Task: estimate the DD-PBE0 on HSE06 geometries result for Li replacing Zn adjacent to a missing O atom in InGaZnO₄ (space group P2/m, No. 10) (Ga and Zn ordered in rows, charge 0, spin 1/2, on the O site with 3 In and 1 Zn at a mean 2.12 Å, about Cs symmetry, nucleus: In with 5 O at 2.13 to 2.19 Å, with the most spin) (remark: this charge is never the stable one; the isotropic part lacks core polarization).
Answer: indium-115 isotropic HFC constant 1322 MHz and ¹¹⁵In dipolar hyperfine coupling T (A∥ = A_iso + 2T) 36.2 MHz

Task: estimate the HSE06 result for Ti replacing In adjacent to a missing In atom in bixbyite In₂O₃ (space group Ia3̄, No. 206) (charge -1, spin 1/2, on the In site with 6 O at a mean 2.18 Å and the In site with 6 O at a mean 2.19 Å, about C1 symmetry, nucleus: In with 6 O at 2.11 to 2.23 Å, 2.23 Å from the atom with the most spin) (remark: this charge is never the stable one; the isotropic part lacks core polarization).
Answer: indium-115 isotropic HFC constant -143 MHz and ¹¹⁵In dipolar hyperfine coupling T (A∥ = A_iso + 2T) 0.53 MHz